DFT results

Task: estimate the DFT (r2SCAN) result for a Ga vacancy with added 2 H near the interface of Si3N4 on the polar faces of Al0.25Ga0.75N (cation-polar (0001) Al0.25Ga0.75N/Si3N4 interface #1, site 3.2 Å into Al0.25Ga0.75N) (remark: one site in one model; shallow levels aren't counted).
Answer: energetically favoured charge state with EF at the top of the Al0.25Ga0.75N valence band 0.00 e and q (EF at Al0.25Ga0.75N CBM) -1 e

Q: What does hybrid DFT (HSE06) give for Al substituting for Si near the SiO2/Al0.25Ga0.75N interfaces on both polar faces (depth 1.9 Å in a-SiO2 from interface 2 with the N face (000-1) of Al0.25Ga0.75N, site with 1 N and 3 O neighbours) (remark: one site in one model; shallow levels aren't counted; includes a wider rearrangement of the stack)?
A: The energetically favoured charge state with EF at the top of the Al0.25Ga0.75N valence band is 1 e and the q (EF at Al0.25Ga0.75N CBM) is -1 e.